Calculated properties

We ran BEEF-vdW on Al3IrTa2 [P6_3/mmc] and found that its average DOS within approximately ±0.4 eV of the Fermi level is 0.539 states/eV per atom. We ran HISS on NdRhSi3 [I4mm] and found that its average DOS within approximately ±0.4 eV of the Fermi level is 0.239 states/eV per atom, its spin polarisation in the vicinity of the Fermi level is 0.26 % and its maximum site-projected spin moment is 3.018 μB. We ran AM05 on B_P in CoNb4P [P4/mcc] (sublattice concentration 1/4) and found that its average DOS within approximately ±0.4 eV of the Fermi level is 0.905 states/eV per atom. We ran r²SCAN on Ru_Co (site 1 of 4) in Co7Fe8Ni [Fmmm] (sublattice concentration 1/14) and found that its average DOS within approximately ±0.4 eV of the Fermi level is 0.569 states/eV per atom, its spin polarisation in the vicinity of the Fermi level is -51.15 %, its total spin moment m_s of the cell is 74.89 μB and its maximum site-projected spin moment is 3.123 μB. When ScZn5Zr4 [P4/mmm] is calculated with r²SCAN, the average DOS within approximately ±0.4 eV of the Fermi level is 0.595 states/eV per atom. When Fe_W (next to 4 V and 4 W) in NbVW2 [F-43m] (with 12.5% iron) is calculated with r²SCAN, the average DOS within approximately ±0.4 eV of the Fermi level is 0.685 states/eV per atom. We ran LDA on ordered Hf0.5Zr0.5C [P3m1] and found that its average DOS within approximately ±0.4 eV of the Fermi level is 0.155 states/eV per atom. When Ag substituting for Pd in Ir2PdZn4 [I4/mmm] (1 in 4) is calculated with r²SCAN, the average DOS within approximately ±0.4 eV of the Fermi level is 0.254 states/eV per atom. We ran r²SCAN on Ni_Mn in Heusler Co2GaMn [Fm-3m] (sublattice concentration 1/8) and found that its average DOS within approximately ±0.4 eV of the Fermi level is 0.720 states/eV per atom, its spin polarisation in the vicinity of the Fermi level is 5.85 %, its total spin moment m_s of the cell is 33.54 μB and its maximum site-projected spin moment is 2.869 μB. We ran mBEEF on Mg6Ag5Sn [Immm] and found that its average DOS within approximately ±0.4 eV of the Fermi level is 0.259 states/eV per atom. We ran HSE06 on Ti6NbMoCo4 [I4/mmm] and found that its average DOS within approximately ±0.4 eV of the Fermi level is 0.669 states/eV per atom. We ran LDA on P substituting for Se (6-fold site) in As8Se3 [R-3m] (1 in 12) and found that its average DOS within approximately ±0.4 eV of the Fermi level is 0.128 states/eV per atom. We ran HISS on Cu_Co (site 8 of 8) in Co8Ir3Rh5 [P3m1] (with 12.5% copper) (remark: doubtful: the cell isn't fully relaxed) and found that its average DOS within approximately ±0.4 eV of the Fermi level is 0.436 states/eV per atom, its spin polarisation in the vicinity of the Fermi level is -26.78 %, its total spin moment m_s of the cell is 20.39 μB and its maximum site-projected spin moment is 2.483 μB. We ran LDA on Mn_Nb (site 2 of 2) in alpha-diniobium carbide [Pnma] (sublattice concentration 1/16) and found that its average DOS within approximately ±0.4 eV of the Fermi level is 0.490 states/eV per atom, its spin polarisation in the vicinity of the Fermi level is -0.66 %, its total spin moment m_s of the cell is 0.644 μB and its maximum site-projected spin moment is 0.749 μB. When Au4Ba2Ge3Zn [P-4m2] is calculated with r²SCAN+SOC, the average DOS within approximately ±0.4 eV of the Fermi level is 0.417 states/eV per atom. We ran r²SCAN on Ni_Cr in A15 Cr3Ge (sublattice concentration 1/24) and found that its average DOS within approximately ±0.4 eV of the Fermi level is 0.793 states/eV per atom.